Within r2SCAN on r2SCAN+rVV10 geometries, HfS2 (P-3m1) with Re on 11.1% of the Hf sites (1.7×10²¹ cm⁻³) (bulk layered crystal, periodic array of neutral dopants, at the undoped r2SCAN+rVV10 lattice, no spin-orbit coupling) (remark: not checked against measurements) is found to have a mean position of the minority-spin Re d resonance in the conduction band with respect to the valence band top of 1.46 eV, a minority-spin Re d conduction-band level bottom above the VBM of 1.15 eV, a top of the minority-spin Re d-derived conduction-band states, measured from the valence band maximum of 1.73 eV, an occupation of the minority-spin Re d state in the CB of 0.0 % and a Re-projected weight of the minority-spin Re d level within the conduction band of 54 %.